First-principles data

According to DFT-PBEsol, substitutional Zn on the Ir site at the Σ3 (112)[1-10] symmetric tilt grain boundary of CsCl-type IrAl (A = 0.88 nm² per solute) (remark: not checked against measurements) has a segregation energy from a substitutional site in bulk IrAl (negative if bound) (most stable site) of -0.81 eV.